Compound	Case	Functional	Remark	Result
gaseous WCl2Br2⁻	quartet, anion of: dibromodichlorotungsten	PBE0-D3(BJ)//ωB97X-D3(BJ)	the doublet is spin-contaminated, so the true gap may differ much	electronic energy of the doublet relative to the quartet 0.36 eV
porous organosilica glass (SiCOH) with Me/Si = 2/3 (simulation cell: Si27C18O45H54)	reaction Si-CH3 + NH3 → Si-NH2 + CH4 of one molecule with one Si-CH3 bond, one bond chosen as representative, 1.84 Å long, coordination 3 O + 1 C at the attacked Si and 3 H + 1 Si at the leaving C, angles to the bond at that C 109°, 111°, 112°	transition-state theory on r2SCAN+rVV10	not checked against measurements; the glass is a bond-switching model; may be several orders of magnitude too high; no tunnelling or back reaction	log10 of the rate constant in s⁻¹ (once the molecule is beside the bond, 25 °C) -31.2; log10 of the rate per bond in s⁻¹ (in equilibrium with the gas at 1 bar, 25 °C) -31.5
pristine TiN(100)	(1-ethyl-1,4-cyclohexadiene)(ethylbenzene)ruthenium adsorbed on a full inhibitor layer of acetic acid (bound by AcOH → C2H3O2* + ½ H2; 5.6 per nm²), simulation cell cross-section 1.78 nm²	transition-state theory on optB88-vdW//r2SCAN+rVV10	not checked against measurements; its electronic state is in doubt; with estimated vibrations	log10 of the rate constant of molecular desorption in s⁻¹ (150 °C) 11.5; log10 of the rate constant of molecular desorption in s⁻¹ (250 °C) 12.9
gaseous ZnCl2(C2H4)	name: dichloro(ethylene)zinc	r2SCAN-D4//ωB97X-D3(BJ)	not checked against measurements; DFT may falsely share the charge between the ion's pieces	adiabatic ionization energy (the cation is in loosely held pieces) 9.64 eV